| Crystal | Symmetry | System | Functional | Remark | Energy of formation [eV] | experimental value |
|---|---|---|---|---|---|---|
| Ta-W compound TaW<sub>2</sub> | Fmmm, No. 69 | neutral Ta-on-W antisite (Ta<sub>W</sub>), in the tungsten-rich limit, using a cell of 36 atoms | PBE | - | 0.23 | - |
| rutile-type calcium bromide | P4<sub>2</sub>/mnm, No. 136 | neutral vacant Br site (Va<sub>Br</sub>), in the bromine-rich limit, using a cell of 24 atoms | MACE-MPA-0 (machine-learned potential) | - | 3.48 | - |
| Ge3As4 | P-43m | neutral As vacancy, 28-atom cell, Ge-rich | PET-OMat-S (machine-learned potential) | - | 1.37 | - |
| A15 Nb3Ge | Pm-3n | neutral Nb vacancy, 32-atom cell, Ge-rich | vdW-DF-cx | doubtful: it includes the strain energy of another functional's geometry | 1.77 | - |
| Fe-Co-Pt-Ni compound FeCo<sub>2</sub>PtNi<sub>4</sub> | P-4m2, No. 115 | neutral vacant Pt site (Va<sub>Pt</sub>), 32-atom supercell, referenced to the pure elements | r2SCAN+rVV10 | doubtful: it includes the strain energy of another functional's geometry | 2.22 | - |
| TiWSiGe | Pmm2, No. 25 | neutral Ge-on-W antisite (Ge<sub>W</sub>), 32-atom supercell, referenced to the pure elements | PET-MAD-S 1.6 (machine-learned potential) | - | 0.62 | - |
| alpha-gallia | R-3c, No. 167 | neutral vacant Ga site (Va<sub>Ga</sub>), in the oxygen-rich limit, using a cell of 40 atoms | MACE-MPA-0 (machine-learned potential) | - | 4.06 | - |
| Ga<sub>3</sub>PAsSb | P3m1, No. 156 | neutral P-on-As antisite (P<sub>As</sub>), 24-atom supercell, referenced to the pure elements | PBE+D3 | doubtful: it includes the strain energy of another functional's geometry | -0.12 | - |
| AlGaNP | R3m, No. 160 | neutral P-on-Al antisite (P<sub>Al</sub>), 28-atom supercell, referenced to the pure elements | PET-OMat-S (machine-learned potential) | - | 1.33 | - |
| SnTi<sub>2</sub>Sr<sub>2</sub>BaO<sub>9</sub> | P3m1, No. 156 | neutral Ti-on-Sr antisite (Ti<sub>Sr</sub>) (site 1 of 2), 30-atom supercell, referenced to the pure elements | PET-OMat-S (machine-learned potential) | - | 2.43 | - |
| indium aluminum antimonide (InAlSb<sub>2</sub>) | P3m1, No. 156 | neutral Al-on-In antisite (Al<sub>In</sub>) (site 1 of 3), 36-atom supercell, referenced to the pure elements | r2SCAN | doubtful: it includes the strain energy of another functional's geometry | -0.14 | - |
| Na2O | Fm-3m | neutral Cu interstitial, 48-atom cell, O-rich | PBE | - | 3.07 | - |
| Ru-Co-Al compound RuCo<sub>5</sub>Al<sub>6</sub> | P4/mmm, No. 123 | neutral O interstitial (O<sub>i</sub>), 24-atom supercell, referenced to the pure elements | PBEsol | doubtful: it includes the strain energy of another functional's geometry | -0.66 | - |
| Ti8N5 | P-4m2 | neutral C interstitial, 26-atom cell, Ti-rich | PET-MAD-S 1.6 (machine-learned potential) | - | -2.47 | - |
| titanium monoselenide | P6<sub>3</sub>/mmc, No. 194 | neutral vacant Se site (Va<sub>Se</sub>), in the titanium-rich limit, using a cell of 36 atoms | r2SCAN | doubtful: it includes the strain energy of another functional's geometry | 1.58 | - |
| InBP2 | R3m | neutral B-on-P antisite (3-fold site), 28-atom cell, from the pure elements | LDA | - | 1.87 | - |
| W2MoS4Se2 | - | neutral Se-on-W antisite (next to 4 S and 2 Se) in a sheet, 27-atom cell, from the pure elements | PBEsol | - | 5.85 | - |
| magnesium cadmium mercury selenide (Mg<sub>2</sub>Cd<sub>3</sub>Hg<sub>3</sub>Se<sub>8</sub>) | P222, No. 16 | neutral Se self-interstitial (Se<sub>i</sub>), 32-atom supercell, referenced to the pure elements | PBE | - | 1.23 | - |
| α-tantalum metal | - | neutral monovacancy (Va<sub>Ta</sub>), 32-atom supercell, referenced to the pure elements | EAM (force field) | - | 2.46 | Ta (bcc, Im-3m): vacancy formation energy 3.1 eV (quenched resistivity) |
| zirconium tantalum carbide (ZrTaC<sub>2</sub>) | R-3m, No. 166 | neutral Zr-on-Ta antisite (Zr<sub>Ta</sub>), 28-atom supercell, referenced to the pure elements | PET-MAD-S 1.6 (machine-learned potential) | - | -0.61 | - |
| scandium ruthenium phosphide (ScRuP) | P-62m, No. 189 | neutral P-on-Ru antisite (P<sub>Ru</sub>), 27-atom supercell, referenced to the pure elements | LDA | doubtful: it includes the strain energy of another functional's geometry | 1.23 | - |
| zinc metastannate | R32, No. 155 | neutral vacant Zn site (Va<sub>Zn</sub>), 40-atom supercell, referenced to the pure elements | PBEsol | - | 5.82 | - |
| CdHgSSe | R3m | neutral S vacancy, under -3% of biaxial strain in the (0001) plane (on the ordered crystal's own axes), 28-atom cell, from the pure elements | LDA | doubtful: it includes the strain energy of another functional's geometry | 2.03 | - |
| hafnium zirconium titanium oxide (HfZrTi<sub>2</sub>O<sub>8</sub>) | C222, No. 21 | neutral vacant O site (Va<sub>O</sub>) (next to 2 Ti and 1 Zr), 36-atom supercell, referenced to the pure elements | SevenNet-l3i5 (machine-learned potential) | - | 4.47 | - |